When a bilayer of MoSSe (Se-Mo-S from the bottom) on MoSSe (S-Mo-Se from the bottom) midway between AbA BcB and AbA CaC stacking (sites lettered from the bottom, anions in capitals, doped by two symmetric gates, carriers at 300 K, atoms held fixed) is calculated with rev-vdW-DF2 (remark: not checked against measurements), the F_el − F_el(AbA BcB) at 3×10¹³ holes per cm² is 15.66 meV per unit cell, the F_el − F_el(AbA BcB) at 1×10¹³ holes per cm² is 15.39 meV per unit cell, the F_el − F_el(AbA BcB) at 0.3×10¹³ holes per cm² is 15.23 meV per unit cell, the electronic free energy relative to AbA BcB stacking with no carriers is 15.16 meV per unit cell, the electronic free energy with respect to AbA BcB stacking under electron doping of 0.3×10¹³ cm⁻² is 15.16 meV per unit cell and the electronic free energy with respect to AbA BcB stacking under electron doping of 1×10¹³ cm⁻² is 15.15 meV per unit cell.
When a parallel bilayer of WS2 on MoS2 in AbA CaC stacking (sites lettered from the bottom, anions in capitals, strained to a common lattice, doped by two symmetric gates, carriers at 300 K, atoms held fixed) is calculated with rev-vdW-DF2 (remark: not checked against measurements), the F_el − F_el(AbA BcB) at 3×10¹³ holes per cm² is -0.78 meV per unit cell, the F_el − F_el(AbA BcB) at 1×10¹³ holes per cm² is -0.91 meV per unit cell, the F_el − F_el(AbA BcB) at 0.3×10¹³ holes per cm² is -0.97 meV per unit cell, the electronic free energy relative to AbA BcB stacking with no carriers is -0.99 meV per unit cell, the electronic free energy with respect to AbA BcB stacking under electron doping of 0.3×10¹³ cm⁻² is -0.85 meV per unit cell and the electronic free energy with respect to AbA BcB stacking under electron doping of 1×10¹³ cm⁻² is -0.56 meV per unit cell.